First-principles data

When Ca2Pd2Ge (Fdd2) is calculated with r2SCAN + SOC (remark: The undoped crystal's own electrons and holes change the coefficient by 10 μV/K or more up to 10²⁰ per cm³ at 300 K, up to 10²¹ at 600 K and up to 10²¹ at 900 K, and the second set's often at heavier doping and lower temperature too. Those values, of which some even have their sign reversed, hang on the overlap, and on giving electrons and holes the same relaxation time. HSE06 gives these bands no gap), the intrinsic Seebeck coefficient along the c axis at room temperature is -77 μV/K, the intrinsic Seebeck coefficient along the c axis at 600 K is -80 μV/K and the intrinsic Seebeck coefficient along the c axis at 900 K is -52 μV/K. When LaMgCuP2 (P3m1) is calculated with r2SCAN + SOC (remark: The undoped crystal's own electrons and holes change the coefficient by 10 μV/K or more up to 10¹⁸ per cm³ at 600 K and up to 10¹⁹ at 900 K, and the second set's often at heavier doping and lower temperature too. Those values hang on the gap, and on giving electrons and holes the same relaxation time. r2SCAN usually makes a gap too narrow. HSE06 gives these bands a gap of 1.03 eV), the intrinsic a-axis thermopower at 600 K is 4 μV/K, the intrinsic a-axis thermopower at 900 K is -29 μV/K, the intrinsic Seebeck coefficient along the c axis at 600 K is -49 μV/K and the intrinsic Seebeck coefficient along the c axis at 900 K is 38 μV/K.